Computed values

cubic intermetallic Zr9Co7In14 [#225], (100) slab, a half-occupied layer of In termination above Co; r²SCAN; outer atoms move out from slab middle (In) -0.12 Å
triclinic K2PbO2 (potassium lead oxide) [#2], (001) slab, K termination above Pb; r²SCAN; outer atoms move out from slab middle (K) -0.27 Å
rhombohedral NaInO2 (sodium indium oxide) [#166], (10-14) slab, O termination above NaIn; r²SCAN; outer atoms move out from slab middle (O) 0.00 Å
cubic intermetallic Ba2IrPtZn6 [#225], (100) slab, a half-occupied layer of Ba2Zn2 termination above IrPtZn4; r²SCAN; outer atoms move out from slab middle (Zn) -0.06 Å; outer atoms move out from slab middle (Ba) -0.50 Å
monoclinic Mg5CrS6 (magnesium chromium sulfide) [#12], (111) slab, Mg2S2 termination above MgCrS2; r²SCAN; outer atoms move out from slab middle (Mg) -0.21 Å; outer atoms move out from slab middle (S) 0.07 Å
MgPd4Au3 [I4/mmm], (114) surface, ending in MgPd4Au3 over MgPd4Au3; r²SCAN; outer atoms move out from slab middle (Pd) -0.03 Å; outer atoms move out from slab middle (Au) 0.03 Å; outer atoms move out from slab middle (Mg) -0.02 Å
trigonal GeAsTe3 [#162], (0001) slab, 3 Te termination above Ge; r2SCAN+rVV10; outer atoms move out from slab middle (Te) 0.01 Å
C15 ScCo2, (100) slab, a half-occupied layer of Co termination above Sc; r²SCAN; outer atoms move out from slab middle (Co) -0.18 Å
tetragonal PrRh2Ge2 (praseodymium rhodium germanide) [#139], (001) slab, a half-occupied layer of Pr termination above Ge; r²SCAN; outer atoms move out from slab middle (Pr) -0.46 Å
trigonal Ba3SrTa2O9 (barium strontium tantalum oxide) [#164], (0001) slab, a half-occupied layer of Sr termination above Ba; r²SCAN; outer atoms move out from slab middle (Sr) -0.15 Å
tetragonal NdRhSi3 (neodymium rhodium silicide) [#107], (100) slab, NdRhSi3 termination above NdRhSi3; r²SCAN; outer atoms move out from slab middle (Si) -0.02 Å; outer atoms move out from slab middle (Rh) -0.07 Å; outer atoms move out from slab middle (Nd) -0.16 Å
tetragonal LaRuBN [#129], (100) slab, LaRuBN termination above LaRuBN; r²SCAN; outer atoms move out from slab middle (La) -0.07 Å; outer atoms move out from slab middle (Ru) -0.01 Å; outer atoms move out from slab middle (B) -0.14 Å; outer atoms move out from slab middle (N) -0.17 Å